Calculated properties

Ca₄In₂Ga₂PN₃ (I4mm)
functional: HSE06 hybrid DFT
remark: doubtful: it includes the strain energy of another functional's geometry
Ca₂InGaN₂–Ca₂InGaP₂ mixing energy (P4mm endmembers as reference): 68.23 meV per atom

Pd₃AgS₄ (P4₂/m)
functional: GAM
calculated HOMO-LUMO gap: 0.000 eV

Ti₃Cu₄ (I4/mmm), Cd at the Ti position (10-fold site), 1 in 15
functional: WC
density of states within about 0.4 eV of the Fermi energy: 0.563 states/eV per atom
net spin magnetisation per cell: 0.015 μB
largest atomic spin magnetic moment: 0.003 μB

SrPt₆Ga₄ (P6̄m2), Pb at the Ga position (9-fold site), 1 in 12
functional: MS1
density of states within about 0.4 eV of the Fermi energy: 0.377 states/eV per atom

NbCo₃C₄ (Pm3̄m)
functional: GGA-PBEsol
ΔEf: 0.50 eV per atom

MgTaRuIr (110) surface (F4̄3m), 19.8 Å film
functional: GGA-PBEsol
surface energy γ: 2.66 J/m²

Ti₃Nb₂CN₄ (C2/m), Hf at the Ti position (next to 2 C and 4 N), 16.7% Hf
functional: r2SCAN meta-GGA
a-axis lattice constant: 10.31 Å
lattice parameter b: 3.071 Å
c-axis length: 7.570 Å
average distance from the dopant site to its 6 nearest neighbors: 2.199 Å
volume change per atom: 2.272 %

Ba₂Ag₃In₆ (101̄0) surface (P6̄2m), 22.3 Å film
functional: HSE06 hybrid DFT
calculated energy band gap: 0.00 eV